Calculated properties

Task: estimate the DFT-PBE result for orthorhombic InGaAsBi (space group Pmm2).
Answer: lattice constant a 4.404 Å, lattice constant b 4.479 Å and lattice constant c 6.381 Å